First-principles data

Task: estimate the hybrid DFT (HSE06) result for an O vacancy with added Cl near the interface of amorphous SiO2 on amorphous InGaZnO4 (3.3 Å into the amorphous InGaZnO4 from interface 1) (remark: one site in one model; includes a wider rearrangement of the stack; not checked against measurements).
Answer: binding energy (positive if bound) relative to a free Cl atom (charge +1 before and after) 2.45 eV

Task: estimate the DFT (r2SCAN) result for a silicon dangling bond backed by one atom each of germanium, oxygen and silicon with added chlorine close to where HfO$_{2}$/SiO$_{2}$ meets Si$_{0.75}$Ge$_{0.25}$(001) strained to silicon (0.6 Å beneath interface 1 in Si$_{0.75}$Ge$_{0.25}$, upper (001) Si$_{0.75}$Ge$_{0.25}$–SiO$_{2}$ interface) (remark: one site in one model; the site was built around H, so may be tight; a lower structure may be missing; not checked against measurements).
Answer: binding energy (positive if bound) relative to a free Cl atom (charge 0 before and after) 3.94 eV, binding energy (positive if bound) relative to a free Cl atom (Fermi level at the VBM of Si0.75Ge0.25) 3.94 eV, binding energy (positive if bound) relative to a free Cl atom (Fermi level at mid-gap of Si0.75Ge0.25) 3.94 eV and binding energy (positive if bound) relative to a free Cl atom (Fermi level at the CBM of Si0.75Ge0.25) 3.94 eV

Q: What does hybrid DFT (HSE06) give for O vacancy with added Cl near the amorphous Al$_{2}$O$_{3}$/amorphous InGaZnO$_{4}$ interface (z = 5.1 Å into amorphous Al$_{2}$O$_{3}$, with z = 0 at interface 1) (remark: one site in one model; a nearby site is lower; a lower state of another sort isn't counted; a lower structure may be missing; not checked against measurements)?
A: The binding energy (positive if bound) relative to a free Cl atom (Fermi level at the VBM of amorphous InGaZnO4) is 0.32 eV, the binding energy (positive if bound) relative to a free Cl atom (Fermi level at mid-gap of amorphous InGaZnO4) is 1.63 eV and the binding energy (positive if bound) relative to a free Cl atom (Fermi level at the CBM of amorphous InGaZnO4) is 2.94 eV.

Q: What does HISS give for an O vacancy with added Cl near the interface of amorphous Al2O3 on amorphous InGa3Zn2O8 (0.7 Å into the amorphous Al2O3 from interface 1) (remark: one site in one model; a lower structure may be missing; not checked against measurements)?
A: The binding energy (positive if bound) relative to a free Cl atom (Fermi level at the VBM of amorphous InGa3Zn2O8) is -0.91 eV, the binding energy (positive if bound) relative to a free Cl atom (Fermi level at mid-gap of amorphous InGa3Zn2O8) is 0.99 eV and the binding energy (positive if bound) relative to a free Cl atom (Fermi level at the CBM of amorphous InGa3Zn2O8) is 2.90 eV.